We ran BEEF-vdW on LaTi3 [Cmmm] and found that its density of states within about 0.2 eV of the Fermi level is 1.468 states/eV per atom. We ran HSEsol on orthorhombic Zr₃MoPd₂Si₃ [Amm2] and found that its density of states within about 0.2 eV of the Fermi level is 0.312 states/eV per atom. We ran WC on hexagonal ZrTiC [P6̄2m] and found that its density of states within about 0.2 eV of the Fermi level is 0.674 states/eV per atom. We ran HSE06 on tetragonal WRh₅Al₄ [P4/mmm] and found that its density of states within about 0.2 eV of the Fermi level is 0.191 states/eV per atom. When orthorhombic Ca₂AuNi₂ [Immm] is calculated with r²SCAN+rVV10, the density of states within about 0.2 eV of the Fermi level is 0.470 states/eV per atom. We ran HSEsol on Sc2ZnAl [P4/mmm] (+2% biaxial strain in the (110) plane) and found that its density of states within about 0.2 eV of the Fermi level is 0.419 states/eV per atom, its mean Fermi velocity is 4.634 10⁵ m/s, its energy relative to the unstrained cell is 9.195 meV/atom and its mean in-plane stress, positive in tension is 3.739 GPa. We ran BLYP on orthorhombic Sc₃Se₂S [Immm] (+2% uniaxial strain along [001]) and found that its density of states within about 0.2 eV of the Fermi level is 0.576 states/eV per atom. We ran PBEsol on cubic K₂BiRuO₆ [Fm3̄m] and found that its density of states within about 0.2 eV of the Fermi level is 0.543 states/eV per atom, its spin polarisation near the Fermi level is 64.69 % and its largest spin moment on one atom is 0.607 μB. We ran HISS on trigonal Y₂PdAl₆ [P3̄m1] and found that its density of states within about 0.2 eV of the Fermi level is 0.358 states/eV per atom. When orthorhombic Ti₃GaC [Cmcm] (-2.4% uniaxial strain along [001]) is calculated with HSE06, the density of states within about 0.2 eV of the Fermi level is 0.453 states/eV per atom, the energy relative to the unstrained cell is 8.463 meV/atom and the uniaxial stress, positive in tension is -8.216 GPa. We ran OFR2 on cubic ScCu₄In [F4̄3m] (+2.4% uniaxial strain along [001], other dimensions held) and found that its density of states within about 0.2 eV of the Fermi level is 0.110 states/eV per atom, its energy relative to the unstrained cell is 4.361 meV/atom and its uniaxial stress, positive in tension is 4.558 GPa. We ran TPSS on tetragonal LaW₂Al₄ [I4/mmm] and found that its density of states within about 0.2 eV of the Fermi level is 0.521 states/eV per atom.